Calculated properties

tetragonal ThRhPt (space group I4/mmm, tetragonal) was studied in r²SCAN, where its formation energy equals -1.14 eV/atom.
orthorhombic Mn4Fe5Ga2Ge3 (space group Cmmm, orthorhombic) was studied in r²SCAN, where its formation energy equals -0.11 eV/atom.
rhombohedral RbLiLa2O4 (space group R3m, rhombohedral) was studied in r²SCAN, where its formation energy equals -2.85 eV/atom.
tetragonal ThNBr (space group P4/nmm, tetragonal) was studied in r2SCAN+rVV10, where its formation energy equals -2.27 eV/atom.
Within r2SCAN+rVV10, monoclinic NaAsSe2 (space group Cc, monoclinic) is found to have a formation energy of -0.64 eV/atom.
Within r²SCAN, trigonal Th2N2Se (space group P-3m1, trigonal) is found to have a formation energy of -2.20 eV/atom.
Within r2SCAN+rVV10, cubic Cs2Mg2(SO4)3 (space group P213, cubic) is found to have a formation energy of -2.17 eV/atom.
Within r²SCAN, LiTmS2 (space group R-3m) is found to have a formation energy of -2.14 eV/atom.